First-principles data

We ran DFT (LDA) on ordered PbTe0.75S0.25 (space group Pm-3m, No. 221) (remark: doubtful: the cell and its end members may not have kept one structure) and found that its formation energy referenced to the Fm-3m phases of PbTe and PbS is 61.52 meV per atom.